Simulation summary

Compound & Symmetry & Method & Result \\
\hline
orthorhombic ordered Ti$_{0.5}$Zr$_{0.5}$GeSi & F222 & PET-MAD-S 1.6 (machine-learned potential) & shear modulus (Hill average) 78.32 GPa; Young's modulus (Hill average) 190.6 GPa; Poisson's ratio (Hill average) 0.217; longitudinal speed of sound in a polycrystal 6.117 km/s; transverse speed of sound in a polycrystal 3.677 km/s; elastic Debye temperature 477.8 K \\
hexagonal ScAgGa & P-6m2 & PET-OMat-S (machine-learned potential) & shear modulus (Hill average) 41.86 GPa; Young's modulus (Hill average) 107.5 GPa; elastic constant C11 166.3 GPa; elastic constant C12 68.13 GPa; elastic constant C13 48.26 GPa; elastic constant C33 108.5 GPa \\
orthorhombic Cu$_{3}$TaSe$_{2}$Te$_{2}$ & Cmm2 & PET-OMAD-S (machine-learned potential) & shear modulus (Hill average) 22.04 GPa; Young's modulus (Hill average) 54.93 GPa; Poisson's ratio (Hill average) 0.246; longitudinal speed of sound in a polycrystal 3.077 km/s; transverse speed of sound in a polycrystal 1.785 km/s; elastic Debye temperature 205.8 K \\
Fe6CoNi3 & Amm2 & PET-OMat-S (machine-learned potential) & shear modulus (Hill average) 42.01 GPa; Young's modulus (Hill average) 115.8 GPa; highest zone-centre vibration of the computed cell 301.9 cm⁻¹; Poisson's ratio (Hill average) 0.378; longitudinal speed of sound in a polycrystal 5.058 km/s; transverse speed of sound in a polycrystal 2.242 km/s \\